DFT results

- PdPt3Ga4 (R3): r²SCAN shear modulus μ 63.3 GPa, elastic modulus 170 GPa, Poisson ratio (ν) 0.34, crystal density 13.6 g/cm^3, bulk modulus −V(∂P/∂V) 178 GPa, A_U 0.01
- Sr2Ni2Ag (Immm): r²SCAN shear modulus μ 21.7 GPa, elastic modulus 57.6 GPa, Poisson ratio (ν) 0.33, crystal density 6.02 g/cm^3, bulk modulus −V(∂P/∂V) 54.1 GPa, A_U 1.1
- K3MoO3(PO4) (C2/m): r²SCAN shear modulus μ 20.0 GPa, elastic modulus 51.3 GPa, Poisson ratio (ν) 0.28, crystal density 3.21 g/cm^3, bulk modulus −V(∂P/∂V) 38.6 GPa, A_U 0.85
- Ba12Ag6In (Im-3): r²SCAN shear modulus μ 8.8 GPa, elastic modulus 22.1 GPa, Poisson ratio (ν) 0.25, crystal density 4.95 g/cm^3, bulk modulus −V(∂P/∂V) 14.8 GPa, A_U 0.10
- La2NiGa2 (C2/m): r²SCAN shear modulus μ 14.3 GPa, elastic modulus 39.8 GPa, Poisson ratio (ν) 0.39, crystal density 6.59 g/cm^3, bulk modulus −V(∂P/∂V) 58.1 GPa, A_U 5.6
- C4H4BrN2O3Rb (P21/c): r2SCAN+rVV10 shear modulus μ 8.8 GPa, elastic modulus 22.6 GPa, Poisson ratio (ν) 0.28, crystal density 2.53 g/cm^3, bulk modulus −V(∂P/∂V) 15.3 GPa, A_U 1.2
- HfZr2Sb3 (Cmcm): r²SCAN shear modulus μ 60.4 GPa, elastic modulus 150 GPa, Poisson ratio (ν) 0.25, crystal density 8.56 g/cm^3, bulk modulus −V(∂P/∂V) 96.8 GPa, A_U 0.94
- NiSbAs (Pmn21): r²SCAN shear modulus μ 52.9 GPa, elastic modulus 136 GPa, Poisson ratio (ν) 0.29, crystal density 7.58 g/cm^3, bulk modulus −V(∂P/∂V) 108 GPa, A_U 1.4
- Ti4Ga3 (P6/mmm): r²SCAN shear modulus μ 105 GPa, elastic modulus 247 GPa, Poisson ratio (ν) 0.18, crystal density 6.11 g/cm^3, bulk modulus −V(∂P/∂V) 130 GPa, A_U 0.03
- SrYRh2In4 (Amm2): r²SCAN shear modulus μ 28.6 GPa, elastic modulus 76.6 GPa, Poisson ratio (ν) 0.34, crystal density 7.72 g/cm^3, bulk modulus −V(∂P/∂V) 77.3 GPa, A_U 1.8
- Ru2ZrIn (Fm-3m): r²SCAN shear modulus μ 79.6 GPa, elastic modulus 210 GPa, Poisson ratio (ν) 0.32, crystal density 10.1 g/cm^3, bulk modulus −V(∂P/∂V) 190 GPa, A_U 0.09
- ordered InSb0.5P0.5 (I-42d): r2SCAN+rVV10 shear modulus μ 27.6 GPa, elastic modulus 71.2 GPa, Poisson ratio (ν) 0.29, crystal density 5.35 g/cm^3, bulk modulus −V(∂P/∂V) 56.9 GPa, A_U 0.64
- BaRhAsO6 (P312): r²SCAN shear modulus μ 43.5 GPa, elastic modulus 115 GPa, Poisson ratio (ν) 0.32, crystal density 5.31 g/cm^3, bulk modulus −V(∂P/∂V) 100 GPa, A_U 1.4
- Hf4Ir3Zn (I4/mmm): r²SCAN shear modulus μ 52.3 GPa, elastic modulus 142 GPa, Poisson ratio (ν) 0.36, crystal density 15.8 g/cm^3, bulk modulus −V(∂P/∂V) 163 GPa, A_U 0.26
- Fe7GaN2 (Fm-3m): r²SCAN shear modulus μ 70.4 GPa, elastic modulus 189 GPa, Poisson ratio (ν) 0.34, crystal density 7.42 g/cm^3, bulk modulus −V(∂P/∂V) 197 GPa, A_U 0.67
- Mn2FeB2 (Cmmm): r²SCAN shear modulus μ 147 GPa, elastic modulus 358 GPa, Poisson ratio (ν) 0.22, crystal density 6.86 g/cm^3, bulk modulus −V(∂P/∂V) 211 GPa, A_U 0.10
- CuU3O10 (P-1): r²SCAN shear modulus μ 41.4 GPa, elastic modulus 108 GPa, Poisson ratio (ν) 0.31, crystal density 7.56 g/cm^3, bulk modulus −V(∂P/∂V) 84.1 GPa, A_U 3.2
- TaRuIrPt (Pmmm): r²SCAN shear modulus μ 197 GPa, elastic modulus 490 GPa, Poisson ratio (ν) 0.24, crystal density 18.7 g/cm^3, bulk modulus −V(∂P/∂V) 319 GPa, A_U 0.35
- C6H8Ag2N4O6S (P-1): r2SCAN+rVV10 shear modulus μ 10.2 GPa, elastic modulus 27.5 GPa, Poisson ratio (ν) 0.35, crystal density 2.89 g/cm^3, bulk modulus −V(∂P/∂V) 22.1 GPa, A_U 6.8
- La2AgCuO2Te2 (P-4m2): r²SCAN shear modulus μ 16.8 GPa, elastic modulus 46.8 GPa, Poisson ratio (ν) 0.39, crystal density 7.11 g/cm^3, bulk modulus −V(∂P/∂V) 67.5 GPa, A_U 7.1
- YAgS2 (P3m1): r²SCAN shear modulus μ 16.8 GPa, elastic modulus 46.4 GPa, Poisson ratio (ν) 0.38, crystal density 4.64 g/cm^3, bulk modulus −V(∂P/∂V) 65.6 GPa, A_U 3.4
- Ba7Ca2Mn3V2O20 (R-3m): r2SCAN+U shear modulus μ 47.9 GPa, elastic modulus 123 GPa, Poisson ratio (ν) 0.29, crystal density 5.33 g/cm^3, bulk modulus −V(∂P/∂V) 95.2 GPa, A_U 0.28
- C12H10Cd2N16 (P-1): r2SCAN+rVV10 shear modulus μ 6.4 GPa, elastic modulus 17.1 GPa, Poisson ratio (ν) 0.34, crystal density 2.25 g/cm^3, bulk modulus −V(∂P/∂V) 17.2 GPa, A_U 2.0
- Pt2GaSi2 (P63/mmc): r²SCAN shear modulus μ 51.9 GPa, elastic modulus 141 GPa, Poisson ratio (ν) 0.36, crystal density 10.5 g/cm^3, bulk modulus −V(∂P/∂V) 165 GPa, A_U 2.1